r2SCAN+rVV10 predicts that a C atom (in C2H6N; bonded to 3 H and N; one of 2 alike) of reacted Ta(NMe2)5 (split into C8H24N4Ta (on O) and C2H6N (on Si)) on dehydrated amorphous SiO2 with strained, exposed Si sites and 1.4 free OH/nm² (adsorption density 0.69 nm⁻²) (remark: one small patch, and a learned potential made the glass; the surface is metastable, as it has a lower form; other products may be lower) has a shortest bond length C-H of 1.09 Å, a longest bond length C-H of 1.10 Å, a bond length C-N of 1.45 Å and a height above the adsorbate-free surface's top heavy atom of 0.5 Å.